Computed values

Compound  Symmetry  Functional  Average self-force constant of P [N/m]  Average self-force constant of N [N/m]
α-triphosphorus pentanitride  C2/c, No. 15  r²SCAN  827  527